Task: estimate the r2SCAN result for In4PAs2Sb (space group P3m1).
Answer: elastic constant C44 22.08 GPa, Poisson's ratio (Hill average) 0.293, Vickers hardness (empirical estimate) 3.976 GPa, longitudinal speed of sound in a polycrystal 4.088 km/s, transverse speed of sound in a polycrystal 2.213 km/s and elastic Debye temperature 238.2 K